We ran r²SCAN on Mn₅FeCo₄ in #123 and found that its V/N is 11.9 Å³ per atom.

We ran PBEsol+DMFT at 600 K with a fixed double counting on V16Zn3Sn5 in P4/mmm (double counting: fixed, bands: pbesol, kelvin: 600) and found that its share of the density of states projected onto magnetic ions at the poorer gap edge in dynamical mean-field theory (0 if there is no gap or a wide band sets it) is 0.00 %.

When Ru₃Pd in #194 is calculated with r²SCAN, the magnetic moment is 0.00 μB per atom.

When In2SiS5 in Pc is calculated with r²SCAN+rVV10, the density is 3.53 g/cc, the energy relative to competing phases is 27 meV atom⁻¹ and the crystal binding energy relative to isolated atoms is 3.93 eV per atom.

We ran r²SCAN+U on Fe₇IrO₁₂ in #146 and found that its K_0 is 220 GPa.

When NaBa2BiO in P4/mmm (start: HSE06) is calculated with G0W0 from HSE06 with spin-orbit coupling, the class margin from G₀W₀ quasiparticle energies is 0.21 eV, the signed inversion gap at the G0W0 level (negative when bands are inverted) is 0.21 eV and the persistent inversion energy in the single-shot GW approximation is 0.21 eV.

When the (001) surface of Fe2Ge in Pbcm is calculated with r²SCAN+rVV10 (remark: perhaps lowered by a distortion), the surface energy per unit area is 1.50 J m-2.

When Ba₅Zr₂P₃ in #2 is calculated with r²SCAN, the ΔE_f is -0.93 eV per atom.

We ran r²SCAN on Sr₃WP₄ in #14 and found that its ΔE_f is -1.02 eV per atom.

When Tl₂In₂Se₃(112) in #14 is calculated with r²SCAN+rVV10, the surface energy per unit area is 0.49 J m-2.

We ran r²SCAN+rVV10 on Co₂Au₂Se₅ in #10 and found that its magnetic moment is 0.00 μB per atom.

When ZrNbMoN₅ in #14 is calculated with r²SCAN, the density is 5.47 g/cc, the energy relative to competing phases is 56 meV atom⁻¹ and the crystal binding energy relative to isolated atoms is 6.21 eV per atom.